Calculated properties

compound, space group, case, method, remark, result, experimental value
VNi₃Te₈, C2/m, "2D sheet, 2-layer slab", rVV10, -, net moment 0.14 μB per atom, -
TiNb₂TaC₄, P2/m, "neutral Nb-site vacancy (site 1 of 2), 32-site supercell", GGA-PBE, -, density of states within about 0.4 eV of the Fermi level 0.283 states/eV per atom, -
SiGe, Imm2, "As on the Ge site, doped at 1 in 16, biaxially strained by +1.2% in the (110) plane", GGA-PBEsol, -, substitution energy 0.57 eV, -
Ge₇SeTe₆, R3, "neutral Ge-on-Te antisite defect (site 1 of 2), 28-atom supercell, elemental reference states", MACE-MPA-0 (machine-learned potential), -, defect formation energy 1.20 eV, -
orthorhombic platinum monosilicide(001) slab, -, film thickness 14.8 Å, r²SCAN, -, work function 4.87 eV, PtSi (Pnma): work function 5.4 eV (300 K)
BaAgAs(112̄0) slab, P6₃/mmc, film thickness 4.6 Å, WC, -, theoretical band gap 0.99 eV, -
aluminium nitride (AlN), F4̄3m, "(110) facet, film thickness 7.8 Å", SCAN, -, electron affinity 3.02 eV, AlN (P63mc): electron affinity 1.9 eV
ZrTiN₂, R3̄m, "Mo on the Ti site, site fraction 1/7", GGA-PBEsol, doubtful: it includes the strain energy of another functional's geometry, substitution energy 2.86 eV, -
Ni₂Pt₄Si₃, Amm2, -, AM05, -, energy of formation -0.64 eV per atom, -
PtCdAl4, R-3m, "(11-20) surface, 8.5 Å film", GGA-PBEsol, -, density of states within about 0.2 eV of the Fermi level 0.355 states/eV per atom, -
HfTiSi₂(010) slab, P2₁/m, film thickness 5.6 Å, r²SCAN, -, density of states within about 0.2 eV of the Fermi level 0.430 states/eV per atom, -
Ti₂TaCo₆Al₃, Pmm2, -, LDA, doubtful: it includes the strain energy of another functional's geometry, energy of formation -0.41 eV per atom, -
rutile-type iridium(IV) oxide(100) slab, -, film thickness 11.2 Å, GGA-PBE, -, work function 6.06 eV, -
Cu₃Se₂(100) slab, P4̄2₁m, film thickness 12.5 Å, vdW-DF2, -, density of states within about 0.2 eV of the Fermi level 0.692 states/eV per atom, -
Si₂GeSn(112̄0) slab, P3m1, 4.1-Å-thick slab passivated with hydrogen, GGA-PBEsol, -, electron affinity 3.03 eV, -
common salt (NaCl), -, "thin (110)-oriented layer, around 8 angstroms thick, outermost sodium swapped out for silver", PBE+rVV10L, -, theoretical band gap 2.20 eV, -
TiPBr, -, "neutral Br-site vacancy in a sheet, 36-atom supercell, elemental reference states", GGA-PBEsol, -, defect formation energy 2.69 eV, -
W₃Ta₃B₂P₂, Amm2, -, GGA-PBEsol, -, density of states within about 0.4 eV of the Fermi level 0.512 states/eV per atom, -
CaAl₂Si₂, P3̄m1, "neutral Al-on-Ca antisite defect, 30-atom supercell at +1% equibiaxial strain parallel to (0001), pure elements as reservoirs", PET-OMAD-S (machine-learned potential), -, defect formation energy 2.57 eV, -
Si2N2O, Cmc21, "(010) surface, 8.3 Å film", GGA-PBEsol, -, ionization potential 6.59 eV, -
BaSrTiSnO₆(100) slab, I4̄, film thickness 5.7 Å, rigid-ion Morse (force field), doubtful, surface energy 1.47 J/m², -
In₄GaAs₅(100) slab, Imm2, film thickness 8.6 Å, PBEsol+D3, -, ionization potential 4.88 eV, -
TiCoGe, P6̄2m, -, AM05, -, density of states within about 0.4 eV of the Fermi level 0.789 states/eV per atom; largest spin moment on one atom 0.001 μB, -
Ge₂Si₃(001) slab, C2/m, 5.3-Å-thick slab passivated with hydrogen, HSE06@PBE, -, theoretical band gap 3.05 eV, -